Computed values

PET-OMat-S (machine-learned potential) run on Be2ZnHgS4 (space group Pm) finished: Hill shear modulus = 37.39 GPa, E_VRH = 95.54 GPa, highest zone-center phonon frequency of the computed cell = 562.9 cm⁻¹, ΔH_mix relative to BeZnS₂ (Pmn21) and BeHgS₂ (Pmn21) = 7.136 meV per atom, Poisson's ratio (Voigt–Reuss–Hill average) = 0.278, speed of sound (longitudinal, polycrystalline) = 5.110 km s⁻¹
EAM (force field) run on TaAu₅ (space group #12) (remark: doubtful: it relaxed to a cell whose proportions differ from the given one's by over 8%) finished: Hill shear modulus = 16.77 GPa, E_VRH = 48.48 GPa, Poisson's ratio (Voigt–Reuss–Hill average) = 0.445, speed of sound (longitudinal, polycrystalline) = 3.027 km s⁻¹, isotropic aggregate VS = 0.952 km s⁻¹, Debye temperature derived from elastic moduli = 124.5 K
PET-MAD-S 1.6+D3(BJ) (machine-learned potential) run on AuGaS₂ (space group #9) finished: Hill shear modulus = 18.83 GPa, E_VRH = 48.18 GPa, Poisson's ratio (Voigt–Reuss–Hill average) = 0.279, speed of sound (longitudinal, polycrystalline) = 3.070 km s⁻¹, isotropic aggregate VS = 1.699 km s⁻¹, Debye temperature derived from elastic moduli = 204.1 K
r2SCAN run on RbScF₂Cl₂ (space group #123) finished: Hill shear modulus = 24.43 GPa, E_VRH = 62.17 GPa, c11 = 133.1 GPa, c12 = 13.95 GPa, c13 = 16.48 GPa, c33 = 67.98 GPa
rVV10 run on HfZr₃S₆Se₂ (space group #8) finished: Hill shear modulus = 23.80 GPa, E_VRH = 58.99 GPa, Poisson's ratio (Voigt–Reuss–Hill average) = 0.239
SevenNet-0 (machine-learned potential) run on VB (space group #62) finished: Hill shear modulus = 110.0 GPa, E_VRH = 291.3 GPa, Poisson's ratio (Voigt–Reuss–Hill average) = 0.324, speed of sound (longitudinal, polycrystalline) = 8.684 km s⁻¹, isotropic aggregate VS = 4.435 km s⁻¹, Debye temperature derived from elastic moduli = 706.9 K
SevenNet-0 (machine-learned potential) run on Nb₃WNi₄Ge₄ (space group #6) finished: Hill shear modulus = 41.08 GPa, E_VRH = 115.0 GPa, highest zone-center phonon frequency of the computed cell = 244.5 cm⁻¹, Poisson's ratio (Voigt–Reuss–Hill average) = 0.399, speed of sound (longitudinal, polycrystalline) = 5.073 km s⁻¹, isotropic aggregate VS = 2.076 km s⁻¹
LDA run on ordered Sc₀.₅Al₀.₅N (space group #115) finished: Hill shear modulus = 60.55 GPa, E_VRH = 162.9 GPa, ΔH_mix relative to AlN (F4̄3m) and ScN (F4̄3m) = 108.6 meV per atom, Poisson's ratio (Voigt–Reuss–Hill average) = 0.345, speed of sound (longitudinal, polycrystalline) = 8.595 km s⁻¹, isotropic aggregate VS = 4.180 km s⁻¹
PBEsol run on Th4N2Bi2SO (space group C222) finished: Hill shear modulus = 34.15 GPa, E_VRH = 90.59 GPa, highest zone-center phonon frequency of the computed cell = 496.2 cm⁻¹, ΔH_mix relative to Th₂NBiO (I4̄m2) and Th₂NBiS (I4̄m2) = -24.95 meV per atom, Poisson's ratio (Voigt–Reuss–Hill average) = 0.326, speed of sound (longitudinal, polycrystalline) = 3.568 km s⁻¹
PET-OMat-S (machine-learned potential) run on Pd₃Se (space group #63) finished: Hill shear modulus = 28.50 GPa, E_VRH = 78.57 GPa, Poisson's ratio (Voigt–Reuss–Hill average) = 0.378, speed of sound (longitudinal, polycrystalline) = 3.873 km s⁻¹, isotropic aggregate VS = 1.714 km s⁻¹, Debye temperature derived from elastic moduli = 223.8 K
PET-OMat-S (machine-learned potential) run on Ba₂Co₃O₅ (space group #71) finished: Hill shear modulus = 44.35 GPa, E_VRH = 112.8 GPa, highest zone-center phonon frequency of the computed cell = 541.9 cm⁻¹, Poisson's ratio (Voigt–Reuss–Hill average) = 0.272, speed of sound (longitudinal, polycrystalline) = 4.833 km s⁻¹, isotropic aggregate VS = 2.706 km s⁻¹
PET-OMat-S (machine-learned potential) run on Ti₂CuAl₃ (space group #194) finished: Hill shear modulus = 87.38 GPa, E_VRH = 210.0 GPa, c11 = 242.2 GPa, c12 = 50.97 GPa, c13 = 58.52 GPa, c33 = 235.0 GPa
rVV10 run on CoO₈Cl₂ (space group #148) finished: Hill shear modulus = 18.52 GPa, E_VRH = 43.83 GPa, c11 = 60.09 GPa, c12 = 16.70 GPa, c13 = 11.26 GPa, c33 = 26.64 GPa
PET-OMat-S (machine-learned potential) run on La4InGa2 (space group R-3m) finished: Hill shear modulus = 10.24 GPa, E_VRH = 28.33 GPa, c11 = 59.25 GPa, c12 = 39.91 GPa, c13 = 22.58 GPa, c33 = 76.15 GPa
MACE-MPA-0 (machine-learned potential) run on Ba₃Sr₃Ge₂O₂ (space group #166) finished: Hill shear modulus = 29.86 GPa, E_VRH = 73.28 GPa, c11 = 83.81 GPa, c12 = 24.00 GPa, c13 = 25.55 GPa, c33 = 84.87 GPa
PET-OMat-S (machine-learned potential) run on ScV3Ir12 (space group Im-3m) finished: Hill shear modulus = 180.4 GPa, E_VRH = 448.0 GPa, highest zone-center phonon frequency of the computed cell = 267.2 cm⁻¹, ΔH_mix relative to VIr₃ (Pm3̄m) and ScIr₃ (Pm3̄m) = -13.20 meV per atom, Poisson's ratio (Voigt–Reuss–Hill average) = 0.242, speed of sound (longitudinal, polycrystalline) = 5.419 km s⁻¹